Simulation summary

Within PET-OMAD-S (machine-learned potential), cubic Rb₂NbCl₆ (Fm3̄m, #225) is found to have a volume of 27.4 Å³ per atom.
a (101)-oriented tetragonal BaSr₂Fe₂O₆ surface (I4/mmm, #139) (slab thickness = 7.6 Å) was studied in DFT (r2SCAN) (remark: not the ground state), where its electron affinity equals 3.01 eV.